First-principles data

formula; space group; functional; result
K2ZnSi; #63; r2SCAN; "minimum Zn–Si interatomic distance 2.35 Å; shortest K–K distance 3.50 Å"
Ti3Ru4Sn; Pmmm; r2SCAN; "minimum Ti–Ru interatomic distance 2.62 Å; minimum Ru–Sn interatomic distance 2.68 Å"
NaAm3I8; #166; r2SCAN+rVV10; "minimum Am–I interatomic distance 3.17 Å; minimum Na–I interatomic distance 3.18 Å"
Ba2Pt3Si5; #72; r2SCAN; "minimum Pt–Si interatomic distance 2.46 Å; minimum Ba–Si interatomic distance 3.30 Å"
Cs3Sn2Br3Cl4; #71; r2SCAN+rVV10; "minimum Sn–Cl interatomic distance 2.73 Å; minimum Sn–Br interatomic distance 2.89 Å; minimum Cs–Cl interatomic distance 3.38 Å; minimum Cs–Br interatomic distance 3.69 Å"
NbS2; P63/mmc; r2SCAN+rVV10; minimum Nb–S interatomic distance 2.47 Å
Gd2Zn17; #166; r2SCAN; "shortest Zn–Zn distance 2.53 Å; minimum Gd–Zn interatomic distance 3.08 Å"
RbCuIn2Br8; #148; r2SCAN+rVV10; "minimum In–Br interatomic distance 2.53 Å; minimum Cu–Br interatomic distance 2.65 Å; minimum Rb–Br interatomic distance 3.86 Å"
Fr3CrF6; Fm-3m; r2SCAN+U; "minimum Cr–F interatomic distance 1.92 Å; minimum Fr–F interatomic distance 2.87 Å"
Mg6AuIn3; #11; r2SCAN; "minimum Mg–Au interatomic distance 2.77 Å; shortest Mg–Mg distance 2.99 Å; minimum Mg–In interatomic distance 3.05 Å"
CaSi; P212121; r2SCAN; "shortest Si–Si distance 2.45 Å; minimum Ca–Si interatomic distance 2.97 Å"
YZn3; #62; r2SCAN; "shortest Zn–Zn distance 2.54 Å; minimum Y–Zn interatomic distance 2.97 Å"
Sr6PtSb2; P-62m; r2SCAN+rVV10; "minimum Sr–Pt interatomic distance 3.19 Å; minimum Sr–Sb interatomic distance 3.36 Å"
Ag8In2Ga; #12; r2SCAN; "minimum Ag–Ga interatomic distance 2.83 Å; shortest Ag–Ag distance 2.87 Å; minimum Ag–In interatomic distance 2.87 Å"
hcp Ir; P63/mmc; r2SCAN; shortest Ir–Ir distance 2.72 Å
Ca2NiRhSn2; #26; r2SCAN; "minimum Ni–Sn interatomic distance 2.60 Å; minimum Rh–Sn interatomic distance 2.69 Å; minimum Ca–Rh interatomic distance 2.99 Å"